| Formula | Symmetry | Method | Formation energy [eV per atom] |
|---|---|---|---|
| Ta5Nb7 | #65 | DFT-r2SCAN | 0.0 |